First-principles data

| Compound | Symmetry | Case | Method | Remark | Result |
|---|---|---|---|---|---|
| gas-phase dissociation SbCl3(OMe2) → SbCl2(OMe2) + Cl | - | - | r2SCAN-D4//ωB97X-D3(BJ) | not checked against measurements | D_0 3.44 eV |
| tetragonal SrTiO3 | I4/mcm | Pd on Ti's site, charge -2, spin 1, about Ci symmetry, nucleus: Ti with 6 O at 1.80 to 2.02 Å, 3.9 Å from the atom with the most spin, mean of 4 alike | PBEsol on HSE06 geometries | hardly checked against measurements for such a metal; some of the distortion may be the host's own; the orbital term is left out, and may be large | ⁴⁷Ti anisotropic hyperfine coupling b (A∥ = a + 2b) -0.83 MHz |
| a-InGaZnO4 terminated by OH at an areal density of 6.9 nm⁻² | - | band of the Ga-O stretch of OH bonded to Ga (one mode per cell) at the reacting site after the step O-SiH2(NEt2)* + H2O → O-SiH2(OH)* + HNEt2 (earlier: SiH2(NEt2)2 binds at O-H and loses NEt2 as HNEt2), cell area 1.2 nm² | r2SCAN+rVV10 | such values missed their lab check in r2SCAN+rVV10; one small patch, and a learned potential made the glass; the product may have lower forms | band position (harmonic approximation) 610 cm-1; harmonic wavenumber ν̃ of the deuterated analogue (D instead of H) 577 cm-1 |
| diamond (C) | - | Ge–C defect pair (Ge_C–C_i), charge +1, spin 1/2, about C1 symmetry, nucleus: C with 3 C at 1.52 Å and 1 Ge at 1.81 Å, 4.12 Å from the atom with the most spin | PBEsol on HSE06 geometries | - | isotropic ¹³C hyperfine coupling constant 11.7 MHz; dipolar ¹³C hyperfine coupling constant T (A∥ = a_iso + 2T) 2.94 MHz; integrated spin magnetization in the atom's Voronoi volume 0.022 electrons |
| reaction HfHCp(NH)* → HfH(Cp)* + NH* on Hf/N-terminated HfN(100) | - | - | RPBE//rev-vdW-DF2 | this method puts whole depositions too far uphill | ΔE_rxn (species adsorbed separately) 1.77 eV |
| amorphous SiO2 with 2.1 OSiMe3 and 2.1 OH per nm² | - | etch step (*O)3Si(OH) + HF(g) + NH3(g) → (*O)2SiF(OH) + *OH + NH3(g) (HF breaking the Si-O back bond, with NH3 as the proton's relay), at the Si that starts bonded to O at 1.60, O at 1.61, O at 1.62 and O at 1.65 Å, whose 1.61 Å bond breaks, 1.45 nm² cell | transition-state theory on HSE06-D3(BJ)//r2SCAN+rVV10 with a CCSD(T) cluster correction | r2SCAN+rVV10 missed its lab check on barriers; a lower path may exist; a proton is already shared or passed in the adsorbed state; one patch of a glass that a learned potential made; one site of one small amorphous model; the products lie above the transition state | log10(k/s⁻¹) for barrier crossing from the adsorbed state at 25 °C -13.1; log10(k/s⁻¹) for barrier crossing from the adsorbed state at 250 °C -1.6; log10(k/s⁻¹) for barrier crossing from the adsorbed state at 600 °C 4.5 |
| zinc-blende InP | - | P–Sn defect pair (P_In–Sn_In), lowest-energy configuration for each charge state | HSE | - | trace of the relaxation volume tensor for q = +1, EF at the VBM -10.2 Å^3; relaxation volume for q = +1, EF at the CBM 4.0 Å^3; biaxial strain coefficient of the defect formation energy ((001) plane, tensile positive), lowest value over all orientations, charge state +1, Fermi energy at the valence-band edge 30 meV/%; upper bound over defect orientations of the formation energy change per unit tensile biaxial strain in the (001) plane, charge +1, Fermi level at VBM 46 meV/%; rate of change of the formation energy with uniaxial-stress tensile strain along [110], q = +1, Fermi energy at the valence band edge, lowest value over orientations -22 meV/%; upper limit over orientations of the formation energy vs. tensile strain slope, uniaxial stress along [110], charge +1, Fermi energy at the valence band edge 54 meV/% |
| lanthanum-doped HfO2 in the polar Pca2_1 phase, La on 6.25% of cation sites with compensating V_O on 1.56% of O sites | - | ε = -3% (biaxial), (001) film, Hf30La2O63 SQS supercell, uniform P reversal, spacer and polar layers trading places | r2SCAN+rVV10 | - | cell volume per cation at the saddle point 32.40 Å^3; calculated electronic band gap (at the transition state) 4.13 eV |
| anatase TiO2 (I41/amd) with F at 1.56% of the O positions and a dopant density of 9.1 × 10²⁰ /cm³ | - | periodic dopants in the neutral charge state, lattice vectors of the r2SCAN-relaxed undoped host, spin-orbit effects omitted | LAK on r2SCAN geometries | not checked against measurements | penetration of the Fermi level into the rigid conduction band of the undoped host filled with as many electrons 0.308 eV; rigid-band density of states at the Fermi level of the undoped host at the same electron concentration 5.4e+21 per eV per cm³ |
| gas-phase dissociation FeCpMe(CO)2⁺ → FeCpMe(CO) + CO⁺ | - | - | ωB97M-V//ωB97X-D3(BJ) | not checked against measurements | 0 K dissociation energy 8.08 eV |
| elementary step SiH3CH3* → SiH2CH3* + H* on the Si termination of CoSi2(111) at 5.4 nm⁻² Co precoverage | - | surface cell area 1.12 nm² | harmonic transition-state theory on rev-vdW-DF2 | this method missed its lab check on clean surfaces' barriers; the saddle has no imaginary mode on a rigid slab | base-10 logarithm of the per-site reverse rate constant in s⁻¹ at 300 °C and unit coverages 7.6; log10 of the reactive sticking probability at 300 °C 0.0 |
| In-Ga-Zn oxide (amorphous, 2:1:2 metal atomic ratio) | - | O atom (bonded to 1 In and 3 Zn; 3.35 Å from the defect) at interstitial H (charge -1; as H on metal; nearest metals Zn at 1.6 Å, In at 1.9 Å, Ga at 3.4 Å, Zn at 3.5 Å and Zn at 3.5 Å) | r²SCAN | such values missed their lab check; a learned potential made the glass; usually not the lowest form at this charge; the sign means little, as η is near 1 | ¹⁷O quadrupolar coupling constant C_Q -3.22 MHz; quadrupolar asymmetry 0.94 |
| bare Ru(0001) surface | - | ordered monolayer of the phosphonic acid C6H2F5O3P (R-PO(OH)2 → RPO3H* + ½ H2, R = pentafluorophenyl), areal density 2.65 nm⁻², 1-molecule supercell | rev-vdW-DF2 | this kind of calculation missed its lab check; such tilts were far too large | chain tilt with respect to the substrate normal 2 ° |
| shorted MIM structure with VN(001) plates and a (001)-oriented P4mm PbTiO3 insulator | - | slab of 16 cation planes, bottom termination TiO2, top termination PbO, rock-salt VN electrodes adopting the film's in-plane lattice constant, abrupt, single-domain | RPBE on r2SCAN+rVV10 geometries | not checked against measurements; the electrode is strained by up to 5.3%; sensitive to spin; carriers spilled into the film in r2SCAN+rVV10, so barriers and fields reflect a pinned band edge, not the interface; electrons in the film probably pin an interface's barrier; sensitive to the k-mesh | ΔΦBn (mean of top and bottom interfaces, up minus down polarization) 0.17 eV |
| O3 on hexagonal La2O3(0001) after fluorination, bearing 15.0 F per square nanometre | - | adsorbed as the whole molecule, 0.83 per square nanometre | HSE06-D3//r2SCAN+rVV10 | not checked against measurements; one of several forms of this termination; the surface is metastable, as it has a lower form; a bond of the surface opens | adsorption energy (negative if bound) -0.32 eV |
| Ir(C2H4)(acac) + CH3CH2I → Ir(C2H4)(C2H5)(acac)I (gas phase, oxidative addition) | - | acac: acetylacetonate | PBE0-D3(BJ)//ωB97X-D3(BJ) | the same calculation in ωB97M-V missed its lab check on transition metals' reaction enthalpies | ΔH_rxn at 298 K -222.1 kJ mol⁻¹ |
| wurtzite GaN | - | Ge–Li defect pair (Ge_Ga–Li_Ga), spin-polarized, total moment 2 μB at charge state +1 and 1 μB at charge state 0 | HSE | - | mass-weighted structural difference ΔQ = (Σ mi ΔR_i²)^½ between charge states +1 and 0 1.79 amu^½ Å; maximum ionic displacement between the +1 and 0 charge states 0.22 Å |
| amorphous In-Zn oxide (In:Zn = 1:2) | - | Zn atom (with a share of the trapped electrons; neighbours O at 1.94, 1.98 and 2.02 Å; nearest metal Zn at 2.42 Å; 2.9 Å from the defect) at an O vacancy holding one H (charge -1; as H on metal; the missing O was bonded to 3 In and 2 Zn; nearest metals In at 1.8 Å, Zn at 2.1 Å, In at 2.3 Å, In at 2.8 Å and Zn at 2.9 Å) | r²SCAN | a learned potential made the glass; it may ionize in a larger cell; metals trap two of the electrons, and in HSE06 such forms are almost never as stable as charge +1 | sphere-projected s population difference for the same atom (defective minus defect-free) 0.10 |
| Si-H oxidation in Si(OSiH3)(SiH3)2-H by H2O2 with HCl in water (Si native oxide cluster model) | - | stepwise oxidation by 1 molar preassociated etchant with 3 added explicit waters | LC-ωPBE-D3(BJ)/SMD//B3LYP-D4 | this method missed its lab check; in ωB97M-V/SMD it lies below a neighboring minimum, so is no barrier from that side | ΔG(separated reactants → TS1) for Si-O formation with 2 H transfers at 25 °C 104.6 kJ mol⁻¹ |
| hexagonal NbB2 | #191 | Hf diffusion by exchange with a vacancy, substitutional on the Nb site, paired with V_Nb | r²SCAN | this method missed its lab check; the ideal crystal is unstable in this method | activation energy of diffusion at a fixed vacancy concentration 6.25 eV |
| unsupported 12-cation-layer (011) slab cleaved from ferroelectric o-ZrO2 (Pca21) | - | c-axis polarization, 38 Å² cell, 3 H2O added to each surface, 1 H⁺ relocated from the positively poled to the negatively poled surface | one-shot HSE06 on r2SCAN+rVV10 orbitals and geometries | not checked against measurements | E_surf (mean of both faces, relative to the crystal and free H2O at 0 K) -0.07 J m⁻²; excess energy over the bulk monoclinic (P21/c) polymorph and free H2O molecules at 0 K 48.8 meV per cation |
| Cu substituting for Ru at the Σ5 (210)[001] symmetric tilt grain boundary in CsCl-type RuAl | - | 2.51 solute atoms per nm² | r²SCAN | the solute's site lies off the boundary plane | shortest Cu–Al interatomic distance 2.35 Å; shortest Cu–Ru interatomic distance 2.54 Å; shortest copper-copper distance 2.98 Å; extra boundary-normal displacement of the grains compared with the clean boundary (positive = expansion) -0.06 Å |
| amorphous Ga2O3 | - | Ga atom (neighbours O at 1.86, 1.96, 1.97, 1.97 and 2.01 Å; nearest metal Ga at 3.04 Å; 4.2 Å from the defect) at an O vacancy holding one H (charge 0; as H on metal; the missing O was bonded to 4 Ga; nearest metals Ga at 1.7 Å, Ga at 2.2 Å, Ga at 2.2 Å, Ga at 2.3 Å and Ga at 3.4 Å) | LAK on r2SCAN geometries | not checked against measurements; a learned potential made the glass; the isotropic part lacks core polarization; this form is never the stable one in HSE06 | A_iso(⁶⁹Ga) 81.0 MHz; principal value of A(⁶⁹Ga) with the smallest magnitude 78.0 MHz; principal value of A(⁶⁹Ga) with the second-largest magnitude 79.0 MHz; largest-magnitude principal value of the ⁶⁹Ga hyperfine tensor 87.0 MHz |
| gaseous Rh(CO)(thf) | - | name: carbonyl(tetrahydrofuran)rhodium | ωB97M-V//ωB97X-D3(BJ) | not checked against measurements; a ground state's spin is unsure | adiabatic ionization energy 6.55 eV |